As2Cu9S12Sb [I-42m, tetragonal] by r2SCAN with spin–orbit coupling (remark: The undoped crystal's own electrons and holes change the coefficient by 10 μV/K or more up to 10²⁰ per cm³ at 300 K, up to 10²⁰ at 600 K and up to 10²¹ at 900 K, and the second set's often at heavier doping and lower temperature too. Those values hang on the overlap, and on giving electrons and holes the same relaxation time. r2SCAN can close a real gap. HSE06 gives these bands a gap of 0.62 eV) → σaa/τ at zero doping and T = 300 K 6.5 ×10¹⁸ per Ω m s, σaa/τ at zero doping and T = 600 K 12 ×10¹⁸ per Ω m s, σaa/τ at zero doping and T = 900 K 18 ×10¹⁸ per Ω m s, conductivity-to-relaxation-time ratio (undoped, c direction, 300 K) 3.9 ×10¹⁸ per Ω m s, conductivity-to-relaxation-time ratio (undoped, c direction, 600 K) 6.2 ×10¹⁸ per Ω m s, conductivity-to-relaxation-time ratio (undoped, c direction, 900 K) 8.6 ×10¹⁸ per Ω m s